DFT results

Compound; Symmetry; Case; Theory; Result
InSbS3; Pnma, #62; point defect S_Sb; r2SCAN+rVV10 with HSE06 band edges; "donor level (0/+) above E_v 0.91 eV; donor level (0/+) below E_c 1.22 eV; acceptor level (-/0) above E_v 0.93 eV; acceptor level (-/0) below E_c 1.20 eV"
(10-10)-oriented Zr3Ni2PdAl3 surface; P-62m, #189; terminated by a half-occupied layer of ZrPdAl, with Al beneath; r2SCAN; E_vac − E_F 4.19 eV